reaction N2H4* → 2 NH2* on Rh(111) precovered with 1.9 (MeCp) per nm², 1.57 nm² cell | harmonic transition-state theory on r2SCAN+rVV10//rev-vdW-DF2 (remark: the same calculation in rev-vdW-DF2 missed its lab check on clean surfaces' barriers; the slab's lower magnetic state isn't used) | log10 of the forward rate constant in s⁻¹ (200 °C) 8.3 | log10 of the forward rate constant in s⁻¹ (300 °C) 9.0 | log10 of the forward rate constant in s⁻¹ (400 °C) 9.5 | log10 of the backward rate constant in s⁻¹ (300 °C, per site at unit coverages) -3.8
conversion of adsorbed HCOOH to adsorbed CHOH plus adsorbed oxygen on Ru(10-15) covered beforehand by 0.6 p-cymene per nm², 1.69 nm² cell, cymene: p-cymene | harmonic transition-state theory on r2SCAN+rVV10//rev-vdW-DF2 (remark: the same calculation in rev-vdW-DF2 missed its lab check on clean surfaces' barriers; an adsorbed state may be short-lived; the barrier may be far too high, as the path may not begin at the reactant's lowest pose; the search may have missed a lower arrangement of the layer) | log10 of the forward rate constant in s⁻¹ (200 °C) 2.5 | log10 of the forward rate constant in s⁻¹ (300 °C) 4.3 | log10 of the forward rate constant in s⁻¹ (400 °C) 5.6
the reaction CH3CH(CH3)OH* → CH3CH(CH3)O* + H* on Ir(111) precovered with 7.8 Cl per nm², 1.03 nm² cell | harmonic transition-state theory on RPBE//rev-vdW-DF2 (remark: the layer rearranges into a higher form than its reference, and a lower one may exist; the barrier may be too high, as the path starts above the reactants' lowest state; the search may have missed a lower arrangement of the layer; may be too fast, as any rise to the separated fragments isn't counted; the reactant is unbound in this method, so this means little) | log10 of the forward rate constant in s⁻¹ (200 °C) -1.2 | log10 of the forward rate constant in s⁻¹ (300 °C) 1.3 | log10 of the forward rate constant in s⁻¹ (400 °C) 3.0
the reaction MoCp(CO)2(NO)* → MoCp(CO)2* + NO* on Mo(321) precovered with 1.8 (Cp) per nm², 1.67 nm² cell | harmonic transition-state theory on rev-vdW-DF2 (remark: this method missed its lab check on clean surfaces' barriers; an adsorbed state may be short-lived; the saddle has no imaginary mode on a rigid slab; may be too fast, as any rise to the separated fragments isn't counted) | log10 of the forward rate constant in s⁻¹ (200 °C) 1.7 | log10 of the forward rate constant in s⁻¹ (300 °C) 3.6 | log10 of the forward rate constant in s⁻¹ (400 °C) 5.0